Relaxed structures from a DFT study of these cases:
- HfCl4 adsorbed on Si0.5Ge0.5(100), with OH on each dimer's Si and H on its Ge, on alternate sides of the row
- the reaction O-H* + HfCl4 → O-HfCl3* + HCl on Si0.5Ge0.5(100), with OH on each dimer's Si and H on its Ge, on alternate sides of the row
- the reaction HfCl4 → HfCl3* + Cl* (opening one of the surface's Si-Si bonds) on Si0.5Ge0.5(100), with OH on each dimer's Si and H on its Ge, on alternate sides of the row

They can include metastable forms and reference structures, such as a clean host or a free molecule. Learned potentials proposed many of the starting structures, and made any amorphous part.

A slab (Cl4Ge28H24HfO4Si28), relaxed in r2SCAN+rVV10 with the first 32 atoms held:
89
Lattice="11.0667 0 0 0 11.0667 0 0 0 30" pbc="T T F"
H 3.598 0.842 6.015
H 9.121 0.841 6.006
H 4.704 1.916 6.021
H 10.257 1.954 6.036
H 0.807 3.582 6.037
H 6.372 3.599 6.017
H 1.93 4.685 6.029
H 7.483 4.721 6.046
H 9.133 6.326 6.044
H 3.584 6.371 6
H 4.724 7.488 6.036
H 10.237 7.505 6.044
H 0.831 9.102 6.049
H 6.342 9.119 6.042
H 1.928 10.234 6.017
H 7.467 10.225 6.018
Ge 2.767 0 6.959
Ge 8.3 0 6.959
Si 0 2.767 6.959
Ge 5.533 2.767 6.959
Ge 2.767 5.533 6.959
Si 8.3 5.533 6.959
Si 0 8.3 6.959
Si 5.533 8.3 6.959
Si 1.383 1.383 8.343
Ge 6.917 1.383 8.343
Si 4.15 4.15 8.343
Ge 9.683 4.15 8.343
Si 1.383 6.917 8.343
Si 6.917 6.917 8.343
Ge 4.15 9.683 8.343
Ge 9.683 9.683 8.343
Si 2.726 2.811 9.675
Si 0.053 5.516 9.702
Ge 5.534 5.528 9.723
Ge 2.752 8.274 9.742
Si 8.257 8.307 9.686
Si 5.545 11.055 9.715
Ge 0.001 0.039 9.762
Ge 8.332 2.736 9.785
Ge 4.117 1.395 10.994
Ge 9.672 6.911 10.981
Si 1.376 4.138 11.135
Si 6.932 4.153 11.063
Si 1.395 9.691 11.062
Si 9.717 1.396 11.222
Ge 4.155 6.908 11.219
Ge 6.903 9.672 11.162
Si 8.297 5.535 12.336
Ge 5.536 2.777 12.397
Ge 11.055 8.318 12.388
Si 2.77 11.052 12.352
Si 0.042 2.769 12.556
Ge 2.722 5.501 12.642
Si 5.525 8.307 12.617
Ge 8.334 11.064 12.628
Si 1.445 1.288 13.797
Ge 9.664 4.248 13.829
Si 6.993 6.848 13.793
Si 4.079 9.762 13.829
Si 9.759 9.617 13.913
Ge 6.831 1.418 13.954
Ge 4.204 4.074 13.994
Ge 1.286 6.989 13.979
Si 4.997 0.413 15.132
Ge 3.249 2.136 15.14
Ge 7.835 3.3 15.135
Si 6.126 5.054 15.05
Ge 8.774 7.785 15.107
Ge 2.254 8.912 15.132
Si 0.477 10.616 15.076
Si 10.497 6.055 15.172
H 8.306 8.127 16.534
H 2.778 2.442 16.574
H 8.255 3.014 16.581
H 2.661 8.614 16.582
O 5.329 10.885 16.636
O 11.04 11.064 16.588
O 5.846 5.632 16.665
O 10.68 5.66 16.759
H 6.403 6.388 16.905
Cl 2.816 5.581 17.014
H 0.496 5.444 17.082
H 0.604 0.449 17.155
H 5.572 0.456 17.315
Cl 5.585 2.896 18.112
Hf 4.599 5.002 18.442
Cl 5.847 6.711 19.43
Cl 3.294 4.445 20.281

A slab (Cl4Ge28H24HfO4Si28), relaxed in r2SCAN+rVV10 with the first 32 atoms held:
89
Lattice="11.0667 0 0 0 11.0667 0 0 0 30" pbc="T T F"
H 3.598 0.842 6.015
H 9.121 0.841 6.006
H 4.704 1.916 6.021
H 10.257 1.954 6.036
H 0.807 3.582 6.037
H 6.372 3.599 6.017
H 1.93 4.685 6.029
H 7.483 4.721 6.046
H 9.133 6.326 6.044
H 3.584 6.371 6
H 4.724 7.488 6.036
H 10.237 7.505 6.044
H 0.831 9.102 6.049
H 6.342 9.119 6.042
H 1.928 10.234 6.017
H 7.467 10.225 6.018
Ge 2.767 0 6.959
Ge 8.3 0 6.959
Si 0 2.767 6.959
Ge 5.533 2.767 6.959
Ge 2.767 5.533 6.959
Si 8.3 5.533 6.959
Si 0 8.3 6.959
Si 5.533 8.3 6.959
Si 1.383 1.383 8.343
Ge 6.917 1.383 8.343
Si 4.15 4.15 8.343
Ge 9.683 4.15 8.343
Si 1.383 6.917 8.343
Si 6.917 6.917 8.343
Ge 4.15 9.683 8.343
Ge 9.683 9.683 8.343
Si 2.724 2.81 9.671
Si 0.046 5.522 9.704
Ge 5.537 5.526 9.721
Ge 2.753 8.274 9.741
Si 8.26 8.308 9.689
Si 5.554 11.05 9.713
Ge 11.064 0.039 9.762
Ge 8.33 2.735 9.787
Ge 4.127 1.396 10.978
Ge 9.664 6.913 10.997
Si 1.364 4.133 11.126
Si 6.932 4.152 11.066
Si 1.392 9.691 11.06
Si 9.707 1.386 11.228
Ge 4.166 6.916 11.214
Ge 6.917 9.678 11.169
Si 2.785 11.05 12.329
Ge 5.536 2.768 12.391
Si 8.282 5.537 12.352
Ge 11.051 8.331 12.402
Si 0.023 2.767 12.555
Ge 2.724 5.494 12.605
Si 5.548 8.309 12.615
Ge 8.335 0.003 12.668
Si 1.465 1.298 13.765
Ge 9.631 4.225 13.843
Si 6.981 6.84 13.819
Si 4.106 9.779 13.806
Ge 1.291 6.965 13.947
Ge 6.824 1.439 13.985
Ge 4.206 4.088 13.952
Si 9.759 9.61 13.969
Si 0.578 10.573 15.01
Si 4.969 0.446 15.147
Ge 3.24 2.174 15.127
Si 6.034 5.103 15.117
Ge 8.794 7.738 15.122
Ge 2.322 8.85 15.098
Ge 7.764 3.359 15.166
Si 10.529 6.003 15.152
H 2.733 8.567 16.546
O 0.322 0.096 16.626
H 2.758 2.484 16.56
H 8.181 3.071 16.615
O 5.532 5.551 16.628
H 8.325 8.057 16.552
O 10.838 5.417 16.663
O 5.18 11.061 16.716
H 0.906 0.836 16.854
Cl 8.378 0.077 16.997
H 6.078 10.971 17.054
H 6.159 6.007 17.195
H 11.065 6.059 17.344
Cl 0.082 8.456 18.131
Hf 10.165 10.569 18.425
Cl 0.367 1.21 19.384
Cl 8.858 10.046 20.273

A slab (Cl4Ge28H24HfO4Si28), relaxed in r2SCAN+rVV10 with the first 32 atoms held:
89
Lattice="11.0667 0 0 0 11.0667 0 0 0 30" pbc="T T F"
H 3.598 0.842 6.015
H 9.121 0.841 6.006
H 4.704 1.916 6.021
H 10.257 1.954 6.036
H 0.807 3.582 6.037
H 6.372 3.599 6.017
H 1.93 4.685 6.029
H 7.483 4.721 6.046
H 9.133 6.326 6.044
H 3.584 6.371 6
H 4.724 7.488 6.036
H 10.237 7.505 6.044
H 0.831 9.102 6.049
H 6.342 9.119 6.042
H 1.928 10.234 6.017
H 7.467 10.225 6.018
Ge 2.767 0 6.959
Ge 8.3 0 6.959
Si 0 2.767 6.959
Ge 5.533 2.767 6.959
Ge 2.767 5.533 6.959
Si 8.3 5.533 6.959
Si 0 8.3 6.959
Si 5.533 8.3 6.959
Si 1.383 1.383 8.343
Ge 6.917 1.383 8.343
Si 4.15 4.15 8.343
Ge 9.683 4.15 8.343
Si 1.383 6.917 8.343
Si 6.917 6.917 8.343
Ge 4.15 9.683 8.343
Ge 9.683 9.683 8.343
Si 2.723 2.812 9.672
Si 0.045 5.518 9.702
Ge 5.54 5.528 9.726
Ge 2.759 8.279 9.739
Si 8.259 8.301 9.692
Si 5.544 11.046 9.715
Ge 11.064 0.042 9.762
Ge 8.332 2.74 9.783
Ge 4.114 1.389 10.983
Ge 9.661 6.896 11.001
Si 1.369 4.142 11.125
Si 6.942 4.157 11.07
Si 1.4 9.697 11.055
Si 9.705 1.394 11.222
Ge 4.176 6.931 11.217
Ge 6.892 9.656 11.166
Si 2.755 0.004 12.355
Ge 5.54 2.763 12.373
Si 8.272 5.544 12.383
Ge 0 8.318 12.374
Si 0.028 2.776 12.548
Ge 2.747 5.506 12.597
Ge 8.324 11.043 12.619
Si 5.551 8.293 12.667
Si 1.418 1.309 13.8
Ge 9.649 4.227 13.844
Si 4.076 9.781 13.833
Ge 4.245 4.111 13.926
Si 6.992 6.824 13.905
Ge 1.307 6.969 13.948
Si 9.754 9.596 13.889
Ge 6.84 1.415 13.953
Si 4.911 0.521 15.065
Ge 3.199 2.256 15.089
Ge 8.836 7.769 15.135
Ge 2.206 8.958 15.08
Si 0.414 10.648 15.067
Ge 7.816 3.288 15.156
Si 6.093 5.014 15.17
Si 10.546 6.016 15.153
H 2.824 2.575 16.542
H 8.222 2.936 16.594
H 8.484 8.15 16.576
Cl 5.536 8.269 16.567
H 2.638 8.71 16.574
O 10.936 11.04 16.567
O 5.118 0.104 16.742
O 10.892 5.44 16.66
O 5.77 5.204 16.771
H 5.458 6.072 17.061
H 0.535 0.169 17.241
H 5.287 0.887 17.287
H 0.173 6.048 17.319
Hf 4.233 9.557 18.102
Cl 2.495 0.091 18.4
Cl 3.247 7.722 19.159
Cl 5.755 10.233 19.704

A slab (Cl4Ge28H24HfO4Si28), relaxed in r2SCAN+rVV10 with the first 32 atoms held:
89
Lattice="11.0667 0 0 0 11.0667 0 0 0 30" pbc="T T F"
H 3.598 0.842 6.015
H 9.121 0.841 6.006
H 4.704 1.916 6.021
H 10.257 1.954 6.036
H 0.807 3.582 6.037
H 6.372 3.599 6.017
H 1.93 4.685 6.029
H 7.483 4.721 6.046
H 9.133 6.326 6.044
H 3.584 6.371 6
H 4.724 7.488 6.036
H 10.237 7.505 6.044
H 0.831 9.102 6.049
H 6.342 9.119 6.042
H 1.928 10.234 6.017
H 7.467 10.225 6.018
Ge 2.767 0 6.959
Ge 8.3 0 6.959
Si 0 2.767 6.959
Ge 5.533 2.767 6.959
Ge 2.767 5.533 6.959
Si 8.3 5.533 6.959
Si 0 8.3 6.959
Si 5.533 8.3 6.959
Si 1.383 1.383 8.343
Ge 6.917 1.383 8.343
Si 4.15 4.15 8.343
Ge 9.683 4.15 8.343
Si 1.383 6.917 8.343
Si 6.917 6.917 8.343
Ge 4.15 9.683 8.343
Ge 9.683 9.683 8.343
Si 2.725 2.808 9.677
Si 0.045 5.514 9.7
Ge 5.539 5.526 9.722
Ge 2.758 8.275 9.741
Si 8.255 8.308 9.688
Si 5.546 11.052 9.713
Ge 11.065 0.044 9.759
Ge 8.334 2.739 9.789
Ge 4.119 1.386 10.994
Ge 9.66 6.901 10.984
Si 1.361 4.129 11.128
Si 6.936 4.155 11.072
Si 1.398 9.699 11.051
Si 9.716 1.397 11.229
Ge 4.169 6.913 11.216
Ge 6.906 9.679 11.165
Ge 5.543 2.766 12.392
Si 8.275 5.548 12.366
Ge 11.055 8.321 12.355
Si 2.761 11.057 12.357
Si 0.038 2.761 12.576
Ge 2.723 5.49 12.599
Si 5.543 8.311 12.624
Ge 8.343 11.065 12.641
Si 1.451 1.288 13.827
Si 6.987 6.861 13.844
Si 4.078 9.759 13.815
Ge 4.194 4.068 13.942
Ge 9.65 4.246 13.851
Ge 1.297 6.986 13.913
Si 9.776 9.6 13.898
Ge 6.827 1.41 13.981
Si 4.98 0.402 15.137
Ge 7.732 3.391 15.113
Si 5.976 5.139 15.109
Si 10.552 6.038 15.139
Ge 8.81 7.784 15.125
Ge 2.266 8.879 15.109
Si 0.489 10.586 15.071
Ge 3.258 2.163 15.157
H 8.381 8.199 16.539
H 2.815 2.514 16.588
H 8.195 3.106 16.606
O 10.953 5.444 16.631
O 5.42 5.58 16.598
H 2.668 8.524 16.55
O 5.316 10.822 16.617
O 11.045 10.975 16.595
H 0.455 0.587 17.081
H 6.042 6.027 17.183
H 5.654 0.36 17.288
H 0.297 6.048 17.256
Cl 5.968 2.426 18.341
Cl 8.151 5.712 18.335
Cl 10.014 2.273 18.578
Hf 8.028 3.437 18.817
Cl 7.874 3.508 21.117

A slab (Cl4Ge28H24HfO4Si28), relaxed in r2SCAN+rVV10 with the first 32 atoms held:
89
Lattice="11.0667 0 0 0 11.0667 0 0 0 30" pbc="T T F"
H 3.598 0.842 6.015
H 9.121 0.841 6.006
H 4.704 1.916 6.021
H 10.257 1.954 6.036
H 0.807 3.582 6.037
H 6.372 3.599 6.017
H 1.93 4.685 6.029
H 7.483 4.721 6.046
H 9.133 6.326 6.044
H 3.584 6.371 6
H 4.724 7.488 6.036
H 10.237 7.505 6.044
H 0.831 9.102 6.049
H 6.342 9.119 6.042
H 1.928 10.234 6.017
H 7.467 10.225 6.018
Ge 2.767 0 6.959
Ge 8.3 0 6.959
Si 0 2.767 6.959
Ge 5.533 2.767 6.959
Ge 2.767 5.533 6.959
Si 8.3 5.533 6.959
Si 0 8.3 6.959
Si 5.533 8.3 6.959
Si 1.383 1.383 8.343
Ge 6.917 1.383 8.343
Si 4.15 4.15 8.343
Ge 9.683 4.15 8.343
Si 1.383 6.917 8.343
Si 6.917 6.917 8.343
Ge 4.15 9.683 8.343
Ge 9.683 9.683 8.343
Si 2.725 2.81 9.672
Si 0.047 5.519 9.704
Ge 5.539 5.525 9.722
Ge 2.754 8.274 9.74
Si 8.26 8.307 9.688
Si 5.55 11.052 9.716
Ge 11.06 0.042 9.76
Ge 8.331 2.736 9.787
Ge 4.122 1.395 10.988
Ge 9.666 6.911 10.994
Si 1.367 4.131 11.127
Si 6.934 4.152 11.069
Si 1.388 9.691 11.052
Si 9.706 1.39 11.229
Ge 4.167 6.914 11.212
Ge 6.916 9.678 11.168
Si 2.753 11.064 12.333
Ge 5.537 2.772 12.398
Si 8.281 5.544 12.354
Ge 11.051 8.331 12.391
Si 0.03 2.762 12.555
Ge 2.737 5.487 12.605
Si 5.553 8.303 12.616
Ge 8.345 11.053 12.665
Si 1.431 1.283 13.796
Ge 9.642 4.231 13.83
Si 6.993 6.848 13.837
Si 4.082 9.765 13.782
Ge 1.301 6.967 13.931
Ge 6.851 1.443 13.985
Ge 4.224 4.098 13.968
Si 9.779 9.61 13.963
Si 4.932 0.48 15.046
Ge 3.201 2.204 15.12
Si 6.065 5.116 15.139
Si 10.536 6.016 15.138
Ge 8.807 7.754 15.129
Ge 2.287 8.874 15.094
Si 0.538 10.589 15.109
Ge 7.788 3.364 15.167
H 2.732 8.568 16.542
H 2.763 2.488 16.559
H 8.242 3.056 16.601
O 5.736 5.707 16.646
H 8.38 8.063 16.569
O 10.866 5.436 16.651
O 0.363 10.975 16.702
O 5.214 10.965 16.658
H 4.655 10.21 16.897
H 10.566 0.201 17.015
Cl 8.24 11.033 17.052
H 5.581 5.059 17.341
H 0.059 6.064 17.33
Cl 5.418 2.637 18.103
Hf 6.434 0.545 18.448
Cl 5.193 9.889 19.423
Cl 7.698 1.121 20.308

A slab (Cl4Ge28H24HfO4Si28), relaxed in r2SCAN+rVV10 with the first 32 atoms held:
89
Lattice="11.0667 0 0 0 11.0667 0 0 0 30" pbc="T T F"
H 3.598 0.842 6.015
H 9.121 0.841 6.006
H 4.704 1.916 6.021
H 10.257 1.954 6.036
H 0.807 3.582 6.037
H 6.372 3.599 6.017
H 1.93 4.685 6.029
H 7.483 4.721 6.046
H 9.133 6.326 6.044
H 3.584 6.371 6
H 4.724 7.488 6.036
H 10.237 7.505 6.044
H 0.831 9.102 6.049
H 6.342 9.119 6.042
H 1.928 10.234 6.017
H 7.467 10.225 6.018
Ge 2.767 0 6.959
Ge 8.3 0 6.959
Si 0 2.767 6.959
Ge 5.533 2.767 6.959
Ge 2.767 5.533 6.959
Si 8.3 5.533 6.959
Si 0 8.3 6.959
Si 5.533 8.3 6.959
Si 1.383 1.383 8.343
Ge 6.917 1.383 8.343
Si 4.15 4.15 8.343
Ge 9.683 4.15 8.343
Si 1.383 6.917 8.343
Si 6.917 6.917 8.343
Ge 4.15 9.683 8.343
Ge 9.683 9.683 8.343
Si 2.726 2.811 9.675
Si 0.053 5.516 9.702
Ge 5.534 5.528 9.722
Ge 2.752 8.274 9.742
Si 8.257 8.307 9.686
Si 5.545 11.054 9.716
Ge 0.001 0.039 9.762
Ge 8.332 2.737 9.785
Ge 4.117 1.395 10.994
Ge 9.672 6.911 10.982
Si 1.376 4.137 11.134
Si 6.932 4.154 11.063
Si 1.395 9.691 11.063
Si 9.716 1.395 11.222
Ge 4.155 6.908 11.219
Ge 6.904 9.671 11.162
Si 8.297 5.535 12.337
Ge 5.535 2.779 12.396
Ge 11.055 8.317 12.389
Si 2.77 11.052 12.353
Si 0.042 2.768 12.556
Ge 2.723 5.501 12.642
Si 5.526 8.306 12.618
Ge 8.334 11.063 12.628
Si 1.444 1.287 13.798
Ge 9.664 4.247 13.83
Si 6.993 6.848 13.796
Si 4.079 9.762 13.83
Si 9.759 9.617 13.915
Ge 6.831 1.419 13.952
Ge 4.205 4.075 13.994
Ge 1.287 6.989 13.978
Si 4.997 0.414 15.131
Ge 3.249 2.137 15.14
Ge 7.835 3.299 15.135
Si 6.126 5.053 15.054
Ge 8.775 7.783 15.11
Ge 2.255 8.91 15.132
Si 0.478 10.614 15.078
Si 10.5 6.054 15.172
H 8.309 8.124 16.538
H 2.78 2.441 16.575
H 8.254 3.014 16.581
H 2.661 8.613 16.582
O 5.329 10.891 16.637
O 11.043 11.057 16.592
O 5.848 5.627 16.67
O 10.688 5.66 16.758
H 6.388 6.397 16.904
Cl 2.818 5.58 17.031
H 0.503 5.436 17.078
H 0.607 0.445 17.158
H 5.569 0.467 17.313
Cl 5.595 2.888 18.103
Hf 4.605 4.991 18.449
Cl 5.846 6.699 19.445
Cl 3.308 4.418 20.29

A slab (Ge28H24O4Si28), relaxed in r2SCAN+rVV10 with the first 32 atoms held:
84
Lattice="11.0667 0 0 0 11.0667 0 0 0 30" pbc="T T F"
H 3.598 0.842 6.015
H 9.121 0.841 6.006
H 4.704 1.916 6.021
H 10.257 1.954 6.036
H 0.807 3.582 6.037
H 6.372 3.599 6.017
H 1.93 4.685 6.029
H 7.483 4.721 6.046
H 9.133 6.326 6.044
H 3.584 6.371 6
H 4.724 7.488 6.036
H 10.237 7.505 6.044
H 0.831 9.102 6.049
H 6.342 9.119 6.042
H 1.928 10.234 6.017
H 7.467 10.225 6.018
Ge 2.767 0 6.959
Ge 8.3 0 6.959
Si 0 2.767 6.959
Ge 5.533 2.767 6.959
Ge 2.767 5.533 6.959
Si 8.3 5.533 6.959
Si 0 8.3 6.959
Si 5.533 8.3 6.959
Si 1.383 1.383 8.343
Ge 6.917 1.383 8.343
Si 4.15 4.15 8.343
Ge 9.683 4.15 8.343
Si 1.383 6.917 8.343
Si 6.917 6.917 8.343
Ge 4.15 9.683 8.343
Ge 9.683 9.683 8.343
Si 2.723 2.808 9.674
Si 0.047 5.516 9.703
Ge 5.538 5.529 9.721
Ge 2.755 8.275 9.741
Si 8.257 8.305 9.688
Si 5.546 11.051 9.714
Ge 0.001 0.042 9.761
Ge 8.334 2.738 9.787
Ge 4.114 1.388 10.989
Ge 9.662 6.903 10.99
Si 1.364 4.13 11.131
Si 6.937 4.159 11.064
Si 1.398 9.697 11.06
Si 9.719 1.396 11.226
Ge 4.165 6.915 11.216
Ge 6.905 9.671 11.164
Ge 5.532 2.777 12.374
Si 8.287 5.537 12.365
Ge 11.051 8.325 12.373
Si 2.77 11.054 12.361
Si 0.036 2.766 12.575
Ge 2.725 5.493 12.607
Si 5.54 8.306 12.629
Ge 8.34 11.062 12.63
Si 1.447 1.284 13.817
Si 6.982 6.84 13.834
Si 4.085 9.761 13.835
Ge 6.835 1.436 13.935
Ge 9.648 4.236 13.865
Ge 1.292 6.98 13.933
Si 9.766 9.613 13.918
Ge 4.211 4.083 13.953
Si 5.01 0.431 15.113
Ge 3.262 2.162 15.131
Si 6.041 5.09 15.119
Ge 8.784 7.784 15.119
Ge 2.266 8.877 15.12
Si 0.493 10.59 15.083
Ge 7.77 3.336 15.153
Si 10.52 6.067 15.155
H 2.831 2.498 16.575
H 8.165 2.99 16.602
O 5.558 5.531 16.644
H 8.359 8.143 16.553
H 2.664 8.538 16.566
O 5.378 10.941 16.632
O 0.011 11.01 16.615
O 10.81 5.73 16.751
H 0.511 5.189 16.951
H 6.141 6.123 17.127
H 0.689 0.296 17.198
H 5.946 0.433 17.17

A slab (Cl3Ge28H23HfO4Si28), relaxed in r2SCAN+rVV10 with the first 32 atoms held:
87
Lattice="11.0667 0 0 0 11.0667 0 0 0 30" pbc="T T F"
H 3.598 0.842 6.015
H 9.121 0.841 6.006
H 4.704 1.916 6.021
H 10.257 1.954 6.036
H 0.807 3.582 6.037
H 6.372 3.599 6.017
H 1.93 4.685 6.029
H 7.483 4.721 6.046
H 9.133 6.326 6.044
H 3.584 6.371 6
H 4.724 7.488 6.036
H 10.237 7.505 6.044
H 0.831 9.102 6.049
H 6.342 9.119 6.042
H 1.928 10.234 6.017
H 7.467 10.225 6.018
Ge 2.767 0 6.959
Ge 8.3 0 6.959
Si 0 2.767 6.959
Ge 5.533 2.767 6.959
Ge 2.767 5.533 6.959
Si 8.3 5.533 6.959
Si 0 8.3 6.959
Si 5.533 8.3 6.959
Si 1.383 1.383 8.343
Ge 6.917 1.383 8.343
Si 4.15 4.15 8.343
Ge 9.683 4.15 8.343
Si 1.383 6.917 8.343
Si 6.917 6.917 8.343
Ge 4.15 9.683 8.343
Ge 9.683 9.683 8.343
Si 2.723 2.809 9.673
Si 0.045 5.518 9.702
Ge 5.537 5.531 9.722
Ge 2.754 8.278 9.742
Si 8.257 8.305 9.689
Si 5.548 11.047 9.713
Ge 0.002 0.04 9.763
Ge 8.335 2.738 9.787
Ge 4.113 1.381 10.982
Ge 9.662 6.906 10.993
Si 1.363 4.133 11.126
Si 6.937 4.159 11.063
Si 1.398 9.695 11.065
Si 9.716 1.393 11.227
Ge 4.169 6.922 11.217
Ge 6.906 9.671 11.167
Ge 5.539 2.761 12.362
Si 8.278 5.545 12.364
Ge 11.052 8.324 12.382
Si 2.771 11.054 12.364
Si 0.034 2.767 12.566
Ge 2.723 5.502 12.599
Si 5.539 8.311 12.639
Ge 8.341 11.057 12.637
Si 1.447 1.294 13.811
Ge 9.645 4.239 13.845
Si 4.085 9.769 13.847
Ge 6.826 1.421 13.941
Ge 4.211 4.081 13.916
Si 6.996 6.861 13.851
Ge 1.297 6.982 13.941
Si 9.767 9.606 13.929
Si 4.989 0.447 15.135
Ge 3.254 2.185 15.124
Ge 7.789 3.315 15.137
Si 6.067 5.063 15.063
Ge 8.812 7.77 15.146
Ge 2.261 8.889 15.13
Si 0.487 10.609 15.084
Si 10.546 6.022 15.156
H 2.813 2.545 16.559
H 8.163 3.006 16.597
O 5.639 5.453 16.631
H 8.375 8.14 16.57
H 2.662 8.543 16.574
O 11.063 11.054 16.604
O 10.889 5.462 16.671
O 5.323 10.974 16.661
H 0.587 0.556 17.106
H 0.57 5.84 17.143
H 5.589 0.568 17.308
Hf 5.008 5.119 18.369
Cl 2.753 5.711 18.464
Cl 5.293 2.835 18.746
Cl 6.268 6.344 19.871

A slab (Cl3Ge28H23HfO4Si28), relaxed in r2SCAN+rVV10 with the first 32 atoms held:
87
Lattice="11.0667 0 0 0 11.0667 0 0 0 30" pbc="T T F"
H 3.598 0.842 6.015
H 9.121 0.841 6.006
H 4.704 1.916 6.021
H 10.257 1.954 6.036
H 0.807 3.582 6.037
H 6.372 3.599 6.017
H 1.93 4.685 6.029
H 7.483 4.721 6.046
H 9.133 6.326 6.044
H 3.584 6.371 6
H 4.724 7.488 6.036
H 10.237 7.505 6.044
H 0.831 9.102 6.049
H 6.342 9.119 6.042
H 1.928 10.234 6.017
H 7.467 10.225 6.018
Ge 2.767 0 6.959
Ge 8.3 0 6.959
Si 0 2.767 6.959
Ge 5.533 2.767 6.959
Ge 2.767 5.533 6.959
Si 8.3 5.533 6.959
Si 0 8.3 6.959
Si 5.533 8.3 6.959
Si 1.383 1.383 8.343
Ge 6.917 1.383 8.343
Si 4.15 4.15 8.343
Ge 9.683 4.15 8.343
Si 1.383 6.917 8.343
Si 6.917 6.917 8.343
Ge 4.15 9.683 8.343
Ge 9.683 9.683 8.343
Si 2.723 2.808 9.674
Si 0.047 5.517 9.701
Ge 5.537 5.529 9.721
Ge 2.754 8.278 9.741
Si 8.257 8.306 9.689
Si 5.547 11.049 9.713
Ge 0.001 0.041 9.763
Ge 8.335 2.737 9.786
Ge 4.114 1.385 10.985
Ge 9.666 6.906 10.988
Si 1.362 4.131 11.128
Si 6.936 4.157 11.062
Si 1.399 9.697 11.063
Si 9.715 1.394 11.227
Ge 4.166 6.919 11.215
Ge 6.907 9.674 11.167
Ge 5.541 2.763 12.371
Si 8.284 5.541 12.354
Ge 11.054 8.324 12.379
Si 2.771 11.056 12.363
Si 0.033 2.767 12.569
Ge 2.725 5.499 12.601
Si 5.538 8.311 12.631
Ge 8.338 11.063 12.639
Si 1.449 1.294 13.813
Ge 9.635 4.234 13.847
Si 6.997 6.854 13.83
Si 4.09 9.771 13.842
Ge 4.21 4.08 13.929
Ge 1.295 6.978 13.938
Si 9.767 9.608 13.922
Ge 6.824 1.422 13.954
Si 4.977 0.458 15.143
Ge 3.25 2.187 15.132
Si 6.07 5.071 15.065
Si 10.54 6.02 15.148
Ge 8.808 7.769 15.128
Ge 2.26 8.89 15.117
Si 0.485 10.61 15.082
Ge 7.783 3.317 15.157
H 2.822 2.533 16.571
H 8.17 3.012 16.61
O 5.651 5.557 16.606
H 8.366 8.135 16.555
H 2.668 8.55 16.565
O 11.064 11.044 16.604
O 5.261 0.112 16.731
O 10.875 5.464 16.666
H 5.549 10.294 16.98
H 0.586 0.54 17.114
H 0.53 5.875 17.153
Hf 5.04 6.123 18.288
Cl 2.735 5.78 18.376
Cl 5.568 8.38 18.534
Cl 6.102 4.863 19.906

A slab (Ge28H24O4Si28), relaxed in r2SCAN+rVV10 with the first 32 atoms held:
84
Lattice="11.0667 0 0 0 11.0667 0 0 0 30" pbc="T T F"
H 3.598 0.842 6.015
H 9.121 0.841 6.006
H 4.704 1.916 6.021
H 10.257 1.954 6.036
H 0.807 3.582 6.037
H 6.372 3.599 6.017
H 1.93 4.685 6.029
H 7.483 4.721 6.046
H 9.133 6.326 6.044
H 3.584 6.371 6
H 4.724 7.488 6.036
H 10.237 7.505 6.044
H 0.831 9.102 6.049
H 6.342 9.119 6.042
H 1.928 10.234 6.017
H 7.467 10.225 6.018
Ge 2.767 0 6.959
Ge 8.3 0 6.959
Si 0 2.767 6.959
Ge 5.533 2.767 6.959
Ge 2.767 5.533 6.959
Si 8.3 5.533 6.959
Si 0 8.3 6.959
Si 5.533 8.3 6.959
Si 1.383 1.383 8.343
Ge 6.917 1.383 8.343
Si 4.15 4.15 8.343
Ge 9.683 4.15 8.343
Si 1.383 6.917 8.343
Si 6.917 6.917 8.343
Ge 4.15 9.683 8.343
Ge 9.683 9.683 8.343
Si 2.722 2.808 9.675
Si 0.047 5.517 9.703
Ge 5.538 5.529 9.721
Ge 2.755 8.275 9.742
Si 8.256 8.305 9.689
Si 5.546 11.051 9.714
Ge 0.001 0.041 9.761
Ge 8.334 2.738 9.787
Ge 4.115 1.388 10.989
Ge 9.662 6.904 10.99
Si 1.365 4.133 11.131
Si 6.936 4.158 11.064
Si 1.398 9.696 11.06
Si 9.718 1.395 11.225
Ge 4.166 6.915 11.217
Ge 6.904 9.672 11.165
Ge 5.532 2.778 12.377
Si 8.284 5.537 12.362
Ge 11.05 8.326 12.374
Si 2.772 11.052 12.36
Si 0.037 2.765 12.57
Ge 2.728 5.494 12.61
Si 5.539 8.305 12.631
Ge 8.338 11.063 12.632
Si 1.452 1.29 13.811
Si 6.985 6.841 13.834
Si 4.083 9.759 13.838
Ge 6.831 1.433 13.937
Ge 9.636 4.224 13.855
Ge 1.292 6.982 13.93
Si 9.765 9.613 13.918
Ge 4.212 4.083 13.957
Si 5.003 0.431 15.115
Ge 3.261 2.166 15.135
Si 6.044 5.093 15.121
Si 10.534 6.027 15.137
Ge 8.801 7.772 15.114
Ge 2.254 8.886 15.121
Si 0.486 10.609 15.078
Ge 7.766 3.332 15.157
H 2.825 2.494 16.578
H 8.17 2.987 16.602
O 5.573 5.542 16.647
H 8.371 8.128 16.55
H 2.65 8.541 16.568
O 5.367 10.939 16.635
O 0.012 11.058 16.604
O 10.876 5.485 16.666
H 0.561 0.645 17.047
H 6.122 6.194 17.092
H 5.865 0.466 17.204
H 0.283 6.089 17.245
